DFT results

According to vdW-DF2, BuNH2 adsorbed on bare Mo(110) (molecularly adsorbed at 0.89 per nm²) has a shortest N_ads–Mo_surf bond distance of 2.41 Å.